Within hybrid DFT (HSE06), a (100) slab of tetragonal Cd$_4$SSe$_2$Te in #121 (film thickness 15.3 Å) (remark: doubtful: the cell's symmetry or starting geometry may have kept it from a lower structure) is found to have an electron affinity of 3.99 eV.
A (010) slab of monoclinic ordered LiBr$_{0.5}$I$_{0.5}$ in #8 (film thickness 4.3 Å) was studied in DFT-PBEsol, where its electron affinity equals 2.06 eV.
Within hybrid DFT (HSE06), a (110) slab of monoclinic NaNiO$_2$ (sodium nickelate) in #14 (film thickness 11.7 Å) is found to have an electron affinity of 3.35 eV.
A (010) slab of monoclinic YMoN$_3$ in #11 (film thickness 7.3 Å) was studied in TASK, where its electron affinity equals 2.19 eV.
Within hybrid DFT (HSE06), a sheet of rhombohedral GeSb$_2$Te$_4$ (GST-124) in #160 (number of layers: 1) (remark: doubtful) is found to have an electron affinity of 4.75 eV.
Within r2SCAN+D3(BJ)-ATM, the (100) surface of SrRuSb2 in P4/nmm (4.4 Å film) is found to have an electron affinity of 3.99 eV.
The (010) surface of Cd4HgS4Te in Cm (8.4 Å film) was studied in hybrid DFT (HSE06), where its electron affinity equals 3.97 eV.
A (010) slab of monoclinic Ag$_2$GeTe$_3$ in #9 (film thickness 13.3 Å) was studied in hybrid DFT (HSE06), where its electron affinity equals 4.49 eV.
A (001) slab of orthorhombic ThCrS$_3$ in #62 (film thickness 5.8 Å) was studied in hybrid DFT (HSE06) (remark: not the ground state; doubtful), where its electron affinity equals 4.02 eV.
Within SG4, a (010) slab of monoclinic CaLa$_2$ZrO$_6$ in #14 (film thickness 12.0 Å) is found to have an electron affinity of 1.73 eV.
A (010) slab of orthorhombic HfSn$_2$GeO$_8$ in #65 (film thickness 10.0 Å) was studied in optB86b-vdW, where its electron affinity equals 5.88 eV.
Within hybrid DFT (HSE06), a (100) film of Sr2In2O5 (about 14 Å thick (on the ordered crystal's own axes), with Ba for the outermost Sr) is found to have an electron affinity of 1.42 eV.
Within DFT-PBEsol, the (100) surface of Cu2GeS2Te in Imm2 (3.9 Å film) is found to have an electron affinity of 4.46 eV.
The (110) surface of Cs2KCrBr6 in Fm-3m (7.9 Å film) was studied in HSE12, where its electron affinity equals 3.35 eV.
Within DFT (r2SCAN), a (100) slab of tetragonal NaLi$_2$CrO$_4$ in #121 (film thickness 5.0 Å) is found to have an electron affinity of 3.70 eV.
A sheet of monoclinic AsP$_3$ in #8 (number of layers: 1) was studied in r2SCAN+rVV10 (remark: doubtful), where its electron affinity equals 4.26 eV.
The (0001) surface of alpha-Ga2O3 in R-3c (9.0 Å film) was studied in PBEsol+D3, where its electron affinity equals 3.88 eV. Measurements on Ga2O3 (C2/m) find an electron affinity of 4 eV.
A (110) slab of orthorhombic Mg$_2$ZnO$_3$ in #36 (film thickness 9.8 Å) was studied in DFT-PBEsol, where its electron affinity equals 3.46 eV.
Within r2SCAN+rVV10, the (110) surface of Cs2MnBr6 in Fm-3m (11.2 Å film) is found to have an electron affinity of 5.84 eV.
Within DFT (r2SCAN), the (001) surface of BaTeS3 in Pnma (16.5 Å film) is found to have an electron affinity of 2.82 eV.
Within DFT (r2SCAN), a sheet of trigonal MnCr$_2$O$_8$ in #147 (2 layers thick) is found to have an electron affinity of 7.16 eV.
Within DFT (r2SCAN), a sheet of HfSn$_4$S$_9$Se is found to have an electron affinity of 5.60 eV.
Within DFT (r2SCAN), the (110) surface of InAlS2 in C2/m (5.1 Å film) is found to have an electron affinity of 2.66 eV.
Within DFT (r2SCAN), the (010) surface of In5PAsSb3 in Imm2 (6.7 Å film) is found to have an electron affinity of 4.42 eV.